DFT results

Calculations on a Ga atom (bonded to 3 O at 1.82 to 1.96 Å and 1 Zn at 2.40 Å; 2.0 Å from the defect's centre; 2.6 Å into the amorphous InGaZn4O7 from the interface) at an O vacancy (charge 0; 2.0 Å into the amorphous InGaZn4O7 from the interface) in a stack of amorphous InGaZn4O7 capped with amorphous HfO2 with r²SCAN ΔSCF on HSE06 geometries (remark: atoms' shifts narrowly missed their lab check; one small model of the interface; includes a wider rearrangement of the stack; atoms move off their sites) yield a XPS binding-energy shift of Ga 2p from the same atom's defect-free value of -0.46 eV.

With LAK ΔSCF on r²SCAN geometries, we obtain for a Ga atom (neighbours O at 1.81, 1.82, 1.83 and 1.88 Å; nearest metal Zn at 3.12 Å; 2.46 Å from the defect) at interstitial H (charge +1; as a hydroxyl; nearest metals Zn at 2.5 Å, Ga at 2.5 Å, Ga at 2.5 Å, Ga at 2.6 Å and Zn at 2.8 Å) in amorphous Ga-Zn-O with Ga:Zn = 1:1 (remark: not checked against measurements; a learned potential made the glass; includes a lasting rearrangement of the glass; without the cell's charged background, about 0.2 eV higher per unit of positive charge) a XPS chemical shift ΔE_b of the Ga 2p level relative to its mean in the defect-free film of 0.30 eV.

Calculations on a Ga atom (bonded to 1 H at 1.83 Å and 4 N at 1.97 to 2.03 Å; bonded to the added H; 6.1 Å into the GaN from the interface at the Ga face (0001) of GaN) at interstitial H (charge -1; 5.5 Å into the GaN from the interface at the Ga face (0001) of GaN) in a stack of pseudomorphic Al0.25Ga0.75N on GaN(0001) with r²SCAN ΔSCF on HSE06 geometries (remark: atoms' shifts narrowly missed their lab check; one small model of the interface; the alloy is an ordered stand-in) yield a ΔBE(Ga 2p) vs. the interior average of defect-free GaN of -0.70 eV.

Calculations on a Ga atom (with a share of the trapped electrons; neighbours O at 1.89, 1.92 and 2.09 Å; nearest metal In at 2.66 Å; 2.71 Å from the defect) at interstitial H (charge -1; as a hydroxyl; nearest metals Ga at 2.5 Å, In at 2.7 Å, Ga at 2.7 Å, Ga at 2.9 Å and Ga at 2.9 Å) in amorphous In-Ga-O with In:Ga = 1:5 with LAK ΔSCF on r²SCAN geometries (remark: not checked against measurements; a learned potential made the glass; metals trap two of the electrons, and in HSE06 such forms are almost never as stable as charge +1; without the cell's charged background, about 0.2 eV higher per unit of positive charge) yield a XPS chemical shift ΔE_b of the Ga 2p level relative to its mean in the defect-free film of -0.44 eV.

With r²SCAN ΔSCF, we obtain for a Ga atom (neighbours O at 1.83, 1.84, 1.87 and 1.89 Å; nearest metal Zn at 3.08 Å; 1.97 Å from the defect) at an O vacancy (charge +2; the missing O was bonded to 1 Ga and 2 Zn; nearest metals Zn at 2.0 Å, Ga at 2.0 Å, Zn at 2.2 Å, Ga at 3.2 Å and Zn at 3.2 Å) in amorphous Ga-Zn oxide (Ga:Zn = 1:2) (remark: not checked against measurements; a learned potential made the glass; includes a lasting rearrangement of the glass; without the cell's charged background, about 0.2 eV higher per unit of positive charge) a XPS chemical shift ΔE_b of the Ga 2p level relative to its mean in the defect-free film of 0.28 eV.

Calculations on a Ga atom (with a share of the trapped electrons; neighbours O at 1.88, 1.94 and 1.94 Å; nearest metal Ga at 2.41 Å; 3.41 Å from the defect) at interstitial H (charge -1; as a hydroxyl; nearest metals Ga at 2.4 Å, Ga at 2.5 Å, Ga at 2.7 Å, Ga at 3.3 Å and Ga at 3.3 Å) in amorphous Ga2O3 with r²SCAN ΔSCF (remark: not checked against measurements; a learned potential made the glass; metals trap two of the electrons; includes a lasting rearrangement of the glass; without the cell's charged background, about 0.2 eV higher per unit of positive charge) yield a XPS chemical shift ΔE_b of the Ga 2p level relative to its mean in the defect-free film of -0.73 eV.

Calculations on a Ga atom (with a share of the trapped electrons; neighbours O at 1.85, 1.90 and 1.94 Å; nearest metal Ga at 2.41 Å; 1.57 Å from the defect) at an O vacancy (charge 0; the missing O was bonded to 2 Ga and 1 Zn; nearest metals Ga at 1.4 Å, Ga at 1.6 Å, Zn at 2.3 Å, Ga at 2.8 Å and Ga at 3.2 Å) in amorphous Ga-Zn-O with Ga:Zn = 5:1 with r²SCAN ΔSCF (remark: not checked against measurements; a learned potential made the glass) yield a XPS chemical shift ΔE_b of the Ga 2p level relative to its mean in the defect-free film of -0.40 eV.

Calculations on a Ga atom (with a share of the trapped electrons; neighbours O at 1.86, 1.88 and 1.89 Å; nearest metal In at 2.74 Å; 1.31 Å from the defect) at an O vacancy with one H 3.6 Å away (charge -1; as H on metal; the missing O was bonded to 3 In and 1 Ga; the metals nearest to the vacant site are Ga at 1.3 Å, In at 1.7 Å, In at 2.6 Å, In at 2.6 Å and In at 3.7 Å) in amorphous In-Ga oxide (In:Ga = 3:1) with r²SCAN ΔSCF (remark: not checked against measurements; a learned potential made the glass; metals trap two of the electrons, and in HSE06 such forms are almost never as stable as charge +1; without the cell's charged background, about 0.2 eV higher per unit of positive charge) yield a XPS chemical shift ΔE_b of the Ga 2p level relative to its mean in the defect-free film of -0.11 eV.

Calculations on a Ga atom (with a share of the trapped electrons; neighbours O at 1.87, 1.88 and 1.92 Å; nearest metal Ga at 2.39 Å; 1.69 Å from the defect) at an O vacancy (charge 0; the missing O was bonded to 2 Ga and 1 Zn; nearest metals Ga at 1.7 Å, Ga at 1.7 Å, Zn at 2.8 Å, Ga at 3.2 Å and Ga at 3.3 Å) in non-crystalline In–Ga–Zn oxide with [In]:[Ga]:[Zn] = 1:3:2 with LAK ΔSCF on r²SCAN geometries (remark: not checked against measurements; a learned potential made the glass) yield a XPS chemical shift ΔE_b of the Ga 2p level relative to its mean in the defect-free film of -0.18 eV.

With HSE06 ΔSCF on r²SCAN geometries, we obtain for a Ga atom (with a share of the trapped electrons; neighbours O at 1.91, 1.92 and 1.99 Å; nearest metal Zn at 2.59 Å; 1.39 Å from the defect) at an O vacancy (charge 0; the missing O was bonded to 1 Ga and 2 Zn; nearest metals Ga at 1.4 Å, Zn at 1.5 Å, Zn at 2.1 Å, Zn at 3.1 Å and In at 3.5 Å) in non-crystalline In–Ga–Zn oxide with [In]:[Ga]:[Zn] = 2:1:3 (remark: not checked against measurements; a learned potential made the glass) a XPS chemical shift ΔE_b of the Ga 2p level relative to its mean in the defect-free film of -0.43 eV.

With r²SCAN ΔSCF, we obtain for a Ga atom (with a share of the trapped electrons; neighbours O at 1.88, 1.93 and 1.95 Å; nearest metal Zn at 2.42 Å; 2.78 Å from the defect) at interstitial H (charge -1; as a hydroxyl; nearest metals Ga at 2.4 Å, Ga at 2.6 Å, Ga at 2.8 Å, Ga at 2.9 Å and Ga at 3.1 Å) in amorphous Ga-Zn-O with Ga:Zn = 2:1 (remark: not checked against measurements; a learned potential made the glass; metals trap two of the electrons; without the cell's charged background, about 0.2 eV higher per unit of positive charge) a XPS chemical shift ΔE_b of the Ga 2p level relative to its mean in the defect-free film of -1.03 eV.

Calculations on Ga on Zr's site next to Ga on Zr's site in monoclinic ZrO2 (P21/c) (charge -2, atom: Ga with 5 O at 1.92 to 2.06 Å, part of the defect) with HSE06 ΔSCF on r²SCAN geometries (remark: such values missed their lab check, which had only other elements) yield a Ga 2p XPS chemical shift vs. Ga on the Zr site (q = -1) of -0.12 eV.